CoTiWO6 [P-31c], (0001) surface, ending in half a plane of Co over 3 O, from the bulk band edges by r2SCAN+U => ionization potential 6.94 eV
rhodium triarsenide [Im-3, no. 204], (110) face, terminated by 2 As over Rh2As2 by r2SCAN => electron work function 5.04 eV
Sr(NO3)2 [Pa-3], (100) surface, ending in 2 O over N, O, Sr, O, N and O, from the bulk band edges by r2SCAN => electron affinity χ 4.24 eV
RbYS2 [R-3m], Y on Rb's site by HSE06 (remark: further charges may be stable) => double donor level (2+/1+) above E_v 2.84 eV, double donor level (2+/1+) below E_c 0.42 eV
LiBa3Ru2O9 [Cmcm], (010) surface, ending in Ba over half a plane of Li2O2 and 4 O by r2SCAN => outward shift δz of outer Ba atoms with respect to mid-slab -0.23 Å
BT4 [Pmmn, no. 59], (011) face, terminated by BaO over O by r2SCAN => outward shift δz of outer O atoms with respect to mid-slab 0.04 Å, outward shift δz of outer Ba atoms with respect to mid-slab -0.44 Å
AgMoO2(PO4) [P2_1/c, no. 14], silver monovacancy, Wyck. 4e, frac. coords 0.08 0.21 0.13, defect's lowest-energy growth limit by r2SCAN with HSE06 band edges (remark: further charges may be stable) => formation energy ΔE_f with the Fermi level at the center of the bandgap 0.46 eV
MgSnAsP [I2_12_12_1, no. 24], arsenic monovacancy by r2SCAN+rVV10 with HSE06 band edges => unpaired electron count at charge +1 0.00, unpaired electron count at charge 0 1, unpaired electron count at charge -1 0.00